First-principles data

Within r2SCAN+rVV10, the band of the torsion of OH bonded to Si (one mode per cell) at the reacting site before the step O-HfCl3* + NH3 → O-HfCl2(NH2)* + HCl (earlier: HfCl4 binds at O-H and loses Cl as HCl) on hydroxylated (101) face of α-cristobalite SiO2 with 4.9 OH nm⁻² present as single silanols (lateral cell size 1.6 nm²) (remark: such values missed their lab check in r2SCAN+rVV10) is found to have an ω_harm of 509 cm-1 and a harmonic freq. (deuterated, H → D) of 369 cm-1.
Within RPBE at r2SCAN's lattice, the Sn_Hf–C_O center in monoclinic HfO2 (charge +2, at a 3-fold site of O, C1 symmetry, local vibrational mode: the 2nd highest of 3) (remark: its lab check passed, but had no case like this) is found to have a harmonic vibrational wavenumber of 917 cm-1.
Within PBEsol at r2SCAN's lattice, the N_i–N_i center in GaN (charge +2, Cs symmetry, local vibrational mode: the 2nd highest of 8 found about its light atoms, shared by the defect's N and N) (remark: the defect has a further local mode, which wasn't calculated) is found to have a harmonic vibrational wavenumber of 1295 cm-1.
The C_i–Al_Si center in Si (charge 0, C2v symmetry, local vibrational mode: the highest of 3) was studied in r2SCAN meta-GGA, where its harmonic vibrational wavenumber equals 954 cm-1, its harmonic frequency calculated in the 64-atom host supercell with one k-point equals 968 cm-1 and its harmonic wavenumber ν̃ with the defect's carbon-12 atom replaced by carbon-13 equals 923 cm-1.